Calculated properties

[DFT-r2SCAN] intermetallic YbCuGa₃(10-2) surface (C2/m), top layer YbCuGa₃, then YbCuGa₃: surface energy = 1.1 J/m2